MgCsPS$_4$ (P2$_1$/m) by r2SCAN+rVV10 → ΔE(VB1–VB2) 0.08 eV
K$_3$PS$_3$ (P2$_1$3) by r2SCAN+rVV10 → ΔE(VB1–VB2) 0.00 eV